* VMo3Ga2C2 (11-20) surface (space group P3m1, no. 156), 6.0 Å slab: LDA (remark: doubtful: it includes the strain energy of another functional's geometry) specific surface energy 2.84 J/m2
* BaLa2O2 (101) surface (space group I4/mmm, no. 139), 8.1 Å slab: WC specific surface energy 0.74 J/m2
* TaCoAl2 (space group P4/mmm), (110) surface, 12.0 Å film: HSE06 net magnetization 0.26 μB/atom
* W2Mo2RuRhCo10 (space group Imm2): r²SCAN electronic DOS in a window of about ±0.4 eV centered on the Fermi energy 0.624 states/eV per atom, spin polarization near EF -1.65 %, maximum spin magnetic moment on a single atom 1.039 μ_B
* FrCuO (space group Cmcm), F substituting for O, 25% F: r²SCAN (remark: doubtful) average distance from the dopant site to its 2 nearest neighbors 1.982 Å, relative variation of the volume per atom 4.014 %
* LaPdGe2 (001) surface (space group Cmcm, no. 63), 4.4 Å slab: GGA-PBEsol specific surface energy 1.17 J/m2
* YFe4Ge2, (100) film, thickness ~7 Å, Pb replacing the outermost Ge atoms: HSE06 net magnetization 1.60 μB/atom
* Fe2NiTe2 (space group Ibam), sheet, 2 layers: r2SCAN+D3(BJ) electronic DOS in a window of about ±0.2 eV centered on the Fermi energy 0.613 states/eV per atom, spin polarization near EF -29.99 %, maximum spin magnetic moment on a single atom 3.118 μ_B
* Sn4Ge6S2Te7Se (space group Pm, no. 6): HSE06 photon energy at which the absorption coefficient reaches 10 μm⁻¹ 1.009 eV, reflectivity at 589 nm 72.80 %, index of refraction at 589 nm 5.764, optical extinction coefficient at a wavelength of 589 nm 6.246, index of refraction at 193 nm 1.198, optical extinction coefficient at a wavelength of 193 nm 2.197
* Cd3ZnS3Te (space group P1, no. 1), indium on the cadmium site (site 2 of 6), 1/12 substitution: GGA-PBEsol substitutional energy 0.86 eV
* TlCuMnSe2 (space group I-4m2, no. 119): LDA (remark: not the ground state) maximum spin magnetic moment on a single atom 4.187 μ_B
* Sc4AsSb3 (space group Cmmm), neutral H interstitial, 32-atom cell, from the pure elements: GGA-PBEsol defect formation enthalpy ΔHf 0.76 eV
* Co6AgCu7 (space group Amm2, no. 38): BEEF-vdW electronic DOS in a window of about ±0.4 eV centered on the Fermi energy 0.788 states/eV per atom, spin polarization near EF -58.43 %, maximum spin magnetic moment on a single atom 1.618 μ_B
* rubidium indium molybdate (space group P-3m1, no. 164), neutral oxygen vacancy (3-fold site), supercell size: 36 atoms: HSE06 computed maximum gap around the Fermi energy 3.627 eV, computed E_LUMO − E_HOMO 3.627 eV
* TaGe (space group P2_13, no. 198), tin on the germanium site, 1/16 substitution: HSE06 substitutional energy 1.01 eV
* HCoOCl (space group P6_3mc, no. 186): r²SCAN mean atomic volume 12.5 Å3/atom